formula & symmetry & functional & result \\
\hline
BaCuNpSe$_{3}$ & P2$_{1}$/m, #11 & r2SCAN+rVV10 & electron mass (at 2° from a) 0.19 m_e; electron mass (at 2° from the normal to the ab plane) 0.66 m_e; electron mass (along b) 0.99 m_e \\
Am$_{2}$Ge & P$\bar{6}$2m, #189 & r2SCAN meta-GGA & electrons per atom (filled shells, Ge 4p) 2.7; band centre from the Fermi level (filled shells, Ge 4p) -1.69 eV \\
Ge$_{2}$IrLaPd & P4/nmm, #129 & r2SCAN meta-GGA & states at the Fermi level per eV per atom of its element (La 5d) 0.61; states at the Fermi level per eV per atom of its element (La 4f) 0.070; states at the Fermi level per eV per atom of its element (Ir 5d) 0.27; states at the Fermi level per eV per atom of its element (Pd 4d) 0.18; states at the Fermi level per eV per atom of its element (Ge 4s) 0.043; states at the Fermi level per eV per atom of its element (Ge 4p) 0.27 \\
Lu$_{2}$O$_{11}$Te$_{4}$ & C2/c, #15 & r2SCAN meta-GGA & mean Bader charge (Lu) 2.30 e; mean Bader charge (Te) 2.36 e; mean Bader charge (O) -1.28 e \\
AgAuPd & C2, #5 & r2SCAN meta-GGA & colour CIELAB (L*) 81; colour CIELAB (a*) 0.00; colour CIELAB (b*) 5; colour CIELAB (C*) 5 \\
C$_{3}$H$_{5}$N$_{5}$ & P2$_{1}$/c, #14 & r2SCAN+rVV10 & elastic constant (C44) 13.7 GPa; elastic constant (C55) 3.7 GPa; elastic constant (C66) 2.9 GPa; elastic constant (C15) -1.0 GPa; elastic constant (C25) -0.4 GPa; elastic constant (C35) 8.6 GPa \\
MnNbNiPt & Pmmm, #47 & r2SCAN meta-GGA & mean interband ε2 from 800 to 2500 nm 36 \\
Y2PtAl & P21/m & r2SCAN meta-GGA & plasma frequency 2.97 eV; rms Fermi velocity 3.47 ×10⁵ m/s; resistivity times mean free path 20.6 ×10⁻¹⁶ Ω m²; lowest plasma frequency 2.20 eV; highest plasma frequency 3.40 eV; resistivity times mean free path along best axis 15.8 ×10⁻¹⁶ Ω m² \\
Ga$_{2}$GeSr$_{2}$ & C2/m, #12 & r2SCAN meta-GGA & field gradient Vzz (Ge) -6.42 ×10²¹ V/m²; field gradient's asymmetry (Ge) 0.01; quadrupole coupling size (Ge) 30.4 MHz; highest NQR line (Ge) 5.07 MHz \\
tetragonal tungsten bronze Ba$_{3}$O$_{15}$Ta$_{4}$Ti & P4/mbm, #127 & r2SCAN shifted to the HSE06 gap & refractive index at long wavelengths 2.15; electronic permittivity 4.62; refractive index at 589 nm 2.22; birefringence at long wavelengths 0.066; birefringence at 589 nm 0.088; Abbe number 23 \\
CsF$_{5}$K$_{2}$Pd & P4/mbm, #127 & r2SCAN meta-GGA & bulk modulus 32 GPa \\
copper(II) tetrafluoroborate (Cu(BF$_{4}$)$_{2}$) & C2/m, #12 & r2SCAN+rVV10 & volume 11.4 Å³ per atom \\
beta-titanium hydrogen phosphate & - & r2SCAN+rVV10 & gap slope with pressure 45.0 meV/GPa; computed gap slope with log volume -1.81 eV; computed least direct gap slope with log volume -2.18 eV; hydrostatic bulk modulus 40.1 GPa \\
AuInS2 & Ibam & r2SCAN+rVV10 & mean Bader charge (Au) 0.11 e; mean Bader charge (In) 1.33 e; mean Bader charge (S) -0.72 e \\
Cl$_{9}$Cs$_{3}$Sc$_{2}$ & R$\bar{3}$c, #167 & r2SCAN+rVV10 shifted to the HSE06 gap & refractive index at 589 nm (across c) 1.78; refractive index at 589 nm (along c) 1.77 \\
IrPt$_{3}$Sn$_{4}$ & P2/m, #10 & r2SCAN meta-GGA & mean Bader charge (Ir) -0.95 e; mean Bader charge (Pt) -0.92 e; mean Bader charge (Sn) 0.92 e \\